Simulation summary

Task: estimate the PBEsol result for monoclinic ordered Sn0.25Ge0.75O2 in P2 (uniaxially strained by -1% along [001]).
Answer: lattice constant a 4.460 Å, lattice constant b 5.458 Å, lattice constant c 4.862 Å, density 6.519 g/cm³, mean distance to the nearest neighbour 1.882 Å and shortest distance from O to its first shell of neighbours 1.851 Å